Simulation summary

DFT (r2SCAN) predicts that a neutral Co-on-Ru antisite in TaNbRu4Co2 in P4/mmm (32-atom cell) has a mean outward shift of the defect site's first shell of neighbours of -0.028 Å and a largest shift of a host atom of 0.036 Å.
DFT-PBEsol predicts that a neutral Fe-on-Y antisite defect (16-fold site) in monoclinic Y3Fe7Si2 (yttrium iron silicide) in C2/m, #12 (36-atom cell) has a mean outward shift of the defect site's first shell of neighbours of -0.064 Å and a largest shift of a host atom of 0.104 Å.
r²SCAN+D3(BJ) predicts that a neutral vacant Ga site (next to 1 Ga and 3 Se) in rhombohedral ordered GaSe0.5S0.5 in R-3m, #166 (32-atom cell) has a mean outward shift of the defect site's first shell of neighbours of -0.619 Å and a largest shift of a host atom of 1.171 Å.
DFT (r2SCAN) gives a neutral Ti vacancy in Ti2N in P-3m1 (27-atom cell) a mean outward shift of the defect site's first shell of neighbours of 0.101 Å and a largest shift of a host atom of 0.102 Å.
DFT (r2SCAN) predicts that a neutral vacant Ga site (site 1 of 4) in monoclinic Ga4Al2N5P in Cm, #8 (36-atom cell) has a mean outward shift of the defect site's first shell of neighbours of 0.182 Å and a largest shift of a host atom of 0.201 Å.
DFT (r2SCAN) predicts that a neutral vacant S site in orthorhombic BaAg2GeS4 in I222, #23 (32-atom cell) has a mean outward shift of the defect site's first shell of neighbours of -0.272 Å and a largest shift of a host atom of 0.670 Å.
DFT (r2SCAN) gives a neutral vacant Y site (3-fold site) in orthorhombic Y3Si (yttrium silicide) in Pnma, #62 (32-atom cell) a mean outward shift of the defect site's first shell of neighbours of 0.049 Å and a largest shift of a host atom of 0.183 Å.
DFT (r2SCAN) predicts that a neutral Ag-on-Cu antisite defect in trigonal intermetallic Ag8CuIn3 in P3m1, #156 (48-atom cell) has a mean outward shift of the defect site's first shell of neighbours of 0.040 Å.
DFT-PBEsol predicts that a neutral vacant La site in tetragonal La2Ni4AgP3 (lanthanum nickel silver phosphide) in P-4m2, #115 (30-atom cell) has a mean outward shift of the defect site's first shell of neighbours of -0.064 Å and a largest shift of a host atom of 0.663 Å.
DFT (r2SCAN) predicts that a neutral Co-on-Ni antisite defect in orthorhombic intermetallic Fe4Co3Ni in Pmmm, #47 (32-atom cell) has a mean outward shift of the defect site's first shell of neighbours of 0.000 Å and a largest shift of a host atom of 0.088 Å.
DFT (r2SCAN) predicts that a neutral vacant W site in cubic intermetallic WIr7 in Fm-3m, #225 (32-atom cell) has a mean outward shift of the defect site's first shell of neighbours of 0.013 Å and a largest shift of a host atom of 0.013 Å.
DFT (r2SCAN) gives a neutral vacant Zn site (4-fold site) in tetragonal intermetallic Sr2Zn3InAl4 in P-4m2, #115 (30-atom cell) a mean outward shift of the defect site's first shell of neighbours of 0.051 Å and a largest shift of a host atom of 0.111 Å.